We ran DFT-PBEsol on wurtzite Al0.75Sc0.25N with As on 2.08% of the anion sites (stress-free, one quasi-random Al36Sc12N47As cell, single domain) (remark: not checked against measurements) and found that its elastic tensor component C11 is 304 GPa, its elastic tensor component C12 is 145 GPa, its elastic tensor component C13 is 122 GPa, its elastic tensor component C33 is 228 GPa and its elastic tensor component C44 is 95 GPa.
When gadolinium- and silicon-doped Pca2_1 HfO2 with the two dopants on 6.25% and 3.12% of the cation sites respectively and 1.56% of the O sites vacant for charge compensation (0 GPa, Hf29Gd2SiO63 quasirandom supercell, single configuration, single domain, 1-axis on the long axis, 3-axis on the polarization vector as defined from cubic fluorite) is calculated with r2SCAN+rVV10 (remark: not checked against measurements), the elastic tensor component C11 is 353 GPa, the elastic tensor component C22 is 383 GPa, the elastic tensor component C33 is 389 GPa, the elastic tensor component C23 is 129 GPa, the elastic tensor component C13 is 118 GPa and the elastic tensor component C12 is 139 GPa.
We ran DFT (LDA) on wurtzite GaN with Mg on 4.17% of the cation sites and Nb on 2.08% of the cation sites (stress-free, one quasi-random Ga45Mg2NbN48 cell, single domain) (remark: not checked against measurements) and found that its elastic tensor component C11 is 350 GPa, its elastic tensor component C12 is 137 GPa, its elastic tensor component C13 is 103 GPa, its elastic tensor component C33 is 380 GPa and its elastic tensor component C44 is 91 GPa.
When wurtzite-structure GaN with 8.33% of its cation sites occupied by Lu (film orientation (0001), -1% biaxial strain, single quasi-random Ga44Lu4N48 supercell, mono-domain) is calculated with r2SCAN+rVV10 (remark: not checked against measurements), the elastic tensor component C11 is 344 GPa, the elastic tensor component C12 is 149 GPa, the elastic tensor component C13 is 114 GPa, the elastic tensor component C33 is 363 GPa and the elastic tensor component C44 is 85 GPa.
We ran DFT-PBEsol on the polar Pca2₁ phase of ZrO2 with 12.5 cat.% La and compensating vacancies on 3.12% of O sites (0 GPa, Zr28La4O62 quasirandom supercell, single configuration, single domain, 1-axis on the long axis, 3-axis on the polarization vector as defined from cubic fluorite) (remark: not checked against measurements; the polar phase is strongly distorted) and found that its elastic tensor component C11 is 289 GPa, its elastic tensor component C22 is 363 GPa, its elastic tensor component C33 is 351 GPa, its elastic tensor component C23 is 132 GPa, its elastic tensor component C13 is 98 GPa and its elastic tensor component C12 is 119 GPa.
We ran DFT (LDA) on polar orthorhombic (Pca21) ZrO2 with Si on 6.25% of the cation sites ((001) film at -3% biaxial strain, one quasi-random Zr30Si2O64 cell, single domain, axis 1 the long one and 3 along the polarization as counted from fluorite) (remark: not checked against measurements) and found that its elastic tensor component C11 is 455 GPa, its elastic tensor component C22 is 370 GPa, its elastic tensor component C33 is 370 GPa, its elastic tensor component C23 is 160 GPa, its elastic tensor component C13 is 149 GPa and its elastic tensor component C12 is 218 GPa.
We ran r2SCAN+rVV10 on La-doped wurtzite AlN with La on 25% of cation sites, confined to alternate (0001) planes (Al36La12N48 supercell, cell relaxed to zero stress, no domain walls) (remark: not checked against measurements) and found that its elastic tensor component C11 is 234 GPa, its elastic tensor component C12 is 112 GPa, its elastic tensor component C13 is 94 GPa, its elastic tensor component C33 is 275 GPa and its elastic tensor component C44 is 29 GPa.
We ran DFT-r2SCAN on wurtzite GaN with Mg on 8.33% of the cation sites and Nb on 4.17% of the cation sites (stress-free, one quasi-random Ga42Mg4Nb2N48 cell, single domain) (remark: not checked against measurements) and found that its elastic tensor component C11 is 331 GPa, its elastic tensor component C12 is 128 GPa, its elastic tensor component C13 is 99 GPa, its elastic tensor component C33 is 350 GPa and its elastic tensor component C44 is 89 GPa.
When Ge- and Ti-codoped o-ZrO2 (Pca2₁), Ge at 3.12% and Ti at 3.12% of the cation sublattice (0 GPa, Zr30GeTiO64 quasirandom supercell, single configuration, single domain, 1-axis on the long axis, 3-axis on the polarization vector as defined from cubic fluorite) is calculated with DFT-PBEsol (remark: not checked against measurements), the elastic tensor component C11 is 302 GPa, the elastic tensor component C22 is 355 GPa, the elastic tensor component C33 is 358 GPa, the elastic tensor component C23 is 117 GPa, the elastic tensor component C13 is 88 GPa and the elastic tensor component C12 is 112 GPa.
We ran DFT-PBEsol on wurtzite AlN co-doped with Ca (8.33% of cation sites) and Zr (8.33% of cation sites) (film orientation (0001), +2% biaxial strain, single quasi-random Al40Ca4Zr4N48 supercell, mono-domain) (remark: not checked against measurements) and found that its elastic tensor component C11 is 285 GPa, its elastic tensor component C12 is 117 GPa, its elastic tensor component C13 is 111 GPa, its elastic tensor component C33 is 217 GPa and its elastic tensor component C44 is 101 GPa.
When aluminum- and gallium-doped Pca2_1 ZrO2 with the two dopants on 6.25% and 6.25% of the cation sites respectively and 3.12% of the O sites vacant for charge compensation (0 GPa, Zr28Al2Ga2O62 quasirandom supercell, single configuration, single domain, 1-axis on the long axis, 3-axis on the polarization vector as defined from cubic fluorite) is calculated with DFT-PBEsol (remark: not checked against measurements; the polar phase is strongly distorted), the elastic tensor component C11 is 284 GPa, the elastic tensor component C22 is 350 GPa, the elastic tensor component C33 is 349 GPa, the elastic tensor component C23 is 125 GPa, the elastic tensor component C13 is 92 GPa and the elastic tensor component C12 is 118 GPa.
We ran DFT-HSE06 on wurtzite GaN with Sr on 25% of the cation sites and Ge on 25% of the cation sites (stress-free, one quasi-random Ga24Sr12Ge12N48 cell, single domain) (remark: not checked against measurements) and found that its elastic tensor component C11 is 194 GPa, its elastic tensor component C12 is 95 GPa, its elastic tensor component C13 is 82 GPa, its elastic tensor component C33 is 231 GPa and its elastic tensor component C44 is 59 GPa.
When Gd,F-codoped polar orthorhombic Hf0.5Zr0.5O2 (Pca2₁) with Gd on 3.12% of cation sites and F on 1.56% of anion sites (0 GPa, Zr16Hf15GdO63F quasirandom supercell, single configuration, single domain, 1-axis on the long axis, 3-axis on the polarization vector as defined from cubic fluorite) is calculated with r2SCAN+rVV10 (remark: not checked against measurements), the elastic tensor component C11 is 385 GPa, the elastic tensor component C22 is 396 GPa, the elastic tensor component C33 is 383 GPa, the elastic tensor component C23 is 130 GPa, the elastic tensor component C13 is 114 GPa and the elastic tensor component C12 is 151 GPa.
We ran DFT (LDA) on wurtzite Al0.75Sc0.25N with Zn on 8.33% of the cation sites and O on 8.33% of the anion sites (stress-free, one quasi-random Al32Sc12Zn4N44O4 cell, single domain) (remark: not checked against measurements) and found that its elastic tensor component C11 is 310 GPa, its elastic tensor component C12 is 152 GPa, its elastic tensor component C13 is 133 GPa, its elastic tensor component C33 is 217 GPa and its elastic tensor component C44 is 95 GPa.
When polar orthorhombic (Pca21) ZrO2 with Sr on 6.25% of the cation sites and compensating vacancies on 3.12% of the O sites, with the dopants filling adjacent cation planes in turn, normal to the polar phase's b axis (stress-free, Zr30Sr2O62 cell, single domain, axis 1 the long one and 3 along the polarization as counted from fluorite) is calculated with DFT-r2SCAN (remark: not checked against measurements), the elastic tensor component C11 is 302 GPa, the elastic tensor component C22 is 339 GPa, the elastic tensor component C33 is 355 GPa, the elastic tensor component C23 is 117 GPa, the elastic tensor component C13 is 94 GPa and the elastic tensor component C12 is 119 GPa.
When wurtzite-structure ZnO with 25% of its cation sites occupied by Be (film orientation (0001), +3% biaxial strain, single quasi-random Zn36Be12O48 supercell, mono-domain) is calculated with DFT-r2SCAN (remark: not checked against measurements), the elastic tensor component C11 is 217 GPa, the elastic tensor component C12 is 104 GPa, the elastic tensor component C13 is 104 GPa, the elastic tensor component C33 is 199 GPa and the elastic tensor component C44 is 58 GPa.
We ran DFT-HSE06 on lanthanum- and cerium-doped Pca2_1 Hf0.5Zr0.5O2 with the two dopants on 12.5% and 6.25% of the cation sites respectively and 3.12% of the O sites vacant for charge compensation (0 GPa, Hf13Zr13La4Ce2O62 quasirandom supercell, single configuration, single domain, 1-axis on the long axis, 3-axis on the polarization vector as defined from cubic fluorite) (remark: not checked against measurements; the polar phase is strongly distorted) and found that its elastic tensor component C11 is 309 GPa, its elastic tensor component C22 is 371 GPa, its elastic tensor component C33 is 369 GPa, its elastic tensor component C23 is 129 GPa, its elastic tensor component C13 is 101 GPa and its elastic tensor component C12 is 116 GPa.
When polar orthorhombic (Pca2_1) ZrO2, Al on 6.25% of cation sites, compensating O vacancies on 1.56% of O sites, uncompensated O vacancies on 1.56% of O sites (0 GPa, Zr30Al2O62 quasirandom supercell, single configuration, single domain, 1-axis on the long axis, 3-axis on the polarization vector as defined from cubic fluorite) is calculated with DFT-r2SCAN (remark: not checked against measurements), the elastic tensor component C11 is 305 GPa, the elastic tensor component C22 is 371 GPa, the elastic tensor component C33 is 374 GPa, the elastic tensor component C23 is 126 GPa, the elastic tensor component C13 is 92 GPa and the elastic tensor component C12 is 120 GPa.
When wurtzite GaN co-doped with Mg (33.3% of cation sites) and Ta (16.7% of cation sites) (σ = 0, monodomain, single SQS configuration, Ga24Mg16Ta8N48) is calculated with DFT-PBEsol (remark: not checked against measurements), the elastic tensor component C11 is 244 GPa, the elastic tensor component C12 is 114 GPa, the elastic tensor component C13 is 96 GPa, the elastic tensor component C33 is 186 GPa and the elastic tensor component C44 is 69 GPa.
When wurtzite-structure GaN with 4.17% of its cation sites occupied by B (film orientation (0001), +3% biaxial strain, single quasi-random Ga46B2N48 supercell, mono-domain) is calculated with DFT (LDA) (remark: not checked against measurements), the elastic tensor component C11 is 319 GPa, the elastic tensor component C12 is 93 GPa, the elastic tensor component C13 is 89 GPa, the elastic tensor component C33 is 358 GPa and the elastic tensor component C44 is 102 GPa.
We ran DFT-r2SCAN on wurtzite AlN with Ca on 16.7% of the cation sites and Ti on 16.7% of the cation sites ((0001) film at -3% biaxial strain, one quasi-random Al32Ca8Ti8N48 cell, single domain) (remark: not checked against measurements) and found that its elastic tensor component C11 is 313 GPa, its elastic tensor component C12 is 153 GPa, its elastic tensor component C13 is 121 GPa, its elastic tensor component C33 is 303 GPa and its elastic tensor component C44 is 69 GPa.
When wurtzite-structure Al0.67Sc0.33N with 4.17% of its cation sites occupied by Lu (σ = 0, monodomain, single SQS configuration, Al30Sc16Lu2N48) is calculated with DFT (LDA) (remark: not checked against measurements), the elastic tensor component C11 is 301 GPa, the elastic tensor component C12 is 161 GPa, the elastic tensor component C13 is 142 GPa, the elastic tensor component C33 is 172 GPa and the elastic tensor component C44 is 103 GPa.
We ran DFT (LDA) on Pca2_1 HfO2 with 12.5 cat.% Y clustered on adjacent cation sites and compensating V_O on 3.12% of O sites (stress-free Hf28Y4O62 cell, monodomain, 1 = long axis, 3 = polarization direction with fluorite as the nonpolar reference) (remark: not checked against measurements) and found that its elastic tensor component C11 is 378 GPa, its elastic tensor component C22 is 414 GPa, its elastic tensor component C33 is 410 GPa, its elastic tensor component C23 is 148 GPa, its elastic tensor component C13 is 129 GPa and its elastic tensor component C12 is 159 GPa.
We ran DFT-r2SCAN on polar orthorhombic (Pca21) HfO2 with Cr on 18.8% of the cation sites and compensating vacancies on 4.69% of the O sites (stress-free, one quasi-random Hf26Cr6O61 cell, single domain, axis 1 the long one and 3 along the polarization as counted from fluorite) (remark: not checked against measurements) and found that its elastic tensor component C11 is 271 GPa, its elastic tensor component C22 is 363 GPa, its elastic tensor component C33 is 346 GPa, its elastic tensor component C23 is 113 GPa, its elastic tensor component C13 is 77 GPa and its elastic tensor component C12 is 118 GPa.
We ran DFT-r2SCAN on gadolinium- and silicon-doped Pca2_1 HfO2 with the two dopants on 12.5% and 6.25% of the cation sites respectively and 3.12% of the O sites vacant for charge compensation (0 GPa, Hf26Gd4Si2O62 quasirandom supercell, single configuration, single domain, 1-axis on the long axis, 3-axis on the polarization vector as defined from cubic fluorite) (remark: not checked against measurements; the polar phase is strongly distorted) and found that its elastic tensor component C11 is 216 GPa, its elastic tensor component C22 is 340 GPa, its elastic tensor component C33 is 319 GPa, its elastic tensor component C23 is 103 GPa, its elastic tensor component C13 is 74 GPa and its elastic tensor component C12 is 88 GPa.
When wurtzite GaN co-doped with Mg (8.33% of cation sites) and Hf (8.33% of cation sites) (film orientation (0001), 0% biaxial strain, single quasi-random Ga40Mg4Hf4N48 supercell, mono-domain) is calculated with DFT-r2SCAN (remark: not checked against measurements), the elastic tensor component C11 is 321 GPa, the elastic tensor component C12 is 132 GPa, the elastic tensor component C13 is 103 GPa, the elastic tensor component C33 is 320 GPa and the elastic tensor component C44 is 87 GPa.
We ran r2SCAN+rVV10 on Hf0.5Zr0.5O2 in the polar orthorhombic phase (space group Pca2_1, No. 29) with uncompensated V_O on 3.12% of O sites ((111)-oriented film, ε = +2% (biaxial), one Hf16Zr16O62 special quasirandom structure, monodomain, x1 along the long cell axis, x3 along P referenced to fluorite) (remark: not checked against measurements) and found that its elastic tensor component C11 is 323 GPa, its elastic tensor component C22 is 369 GPa, its elastic tensor component C33 is 348 GPa, its elastic tensor component C23 is 109 GPa, its elastic tensor component C13 is 86 GPa and its elastic tensor component C12 is 117 GPa.
We ran DFT-PBEsol on wurtzite Al0.67Sc0.33N with La on 16.7% of the cation sites ((0001) film at 0% biaxial strain, one quasi-random Al24Sc16La8N48 cell, single domain) (remark: not checked against measurements) and found that its elastic tensor component C11 is 197 GPa, its elastic tensor component C12 is 124 GPa, its elastic tensor component C13 is 113 GPa, its elastic tensor component C33 is 179 GPa and its elastic tensor component C44 is 68 GPa.
When wurtzite AlN co-doped with Zn (8.33% of cation sites) and Zr (8.33% of cation sites) (σ = 0, monodomain, single SQS configuration, Al40Zn4Zr4N48) is calculated with DFT (LDA) (remark: not checked against measurements), the elastic tensor component C11 is 351 GPa, the elastic tensor component C12 is 148 GPa, the elastic tensor component C13 is 122 GPa, the elastic tensor component C33 is 310 GPa and the elastic tensor component C44 is 99 GPa.
When polar orthorhombic (Pca21) Hf0.5Zr0.5O2 with Mn on 3.12% of the cation sites and compensating vacancies on 1.56% of the O sites (stress-free, one quasi-random Zr16Hf15MnO63 cell, single domain, axis 1 the long one and 3 along the polarization as counted from fluorite) is calculated with DFT-r2SCAN (remark: not checked against measurements), the elastic tensor component C11 is 356 GPa, the elastic tensor component C22 is 386 GPa, the elastic tensor component C33 is 387 GPa, the elastic tensor component C23 is 127 GPa, the elastic tensor component C13 is 107 GPa and the elastic tensor component C12 is 137 GPa.
We ran DFT-PBEsol on wurtzite AlN with Zn on 4.17% of the cation sites and O on 4.17% of the anion sites (stress-free, one quasi-random Al46Zn2N46O2 cell, single domain) (remark: not checked against measurements) and found that its elastic tensor component C11 is 365 GPa, its elastic tensor component C12 is 133 GPa, its elastic tensor component C13 is 106 GPa, its elastic tensor component C33 is 348 GPa and its elastic tensor component C44 is 106 GPa.
When cation-deficient wurtzite ZnO with 4.17% of cation sites vacant to compensate Ti on 4.17% of cation sites (σ = 0, monodomain, single SQS configuration, Zn44Ti2O48) is calculated with DFT-PBEsol (remark: not checked against measurements), the elastic tensor component C11 is 174 GPa, the elastic tensor component C12 is 103 GPa, the elastic tensor component C13 is 91 GPa, the elastic tensor component C33 is 181 GPa and the elastic tensor component C44 is 33 GPa.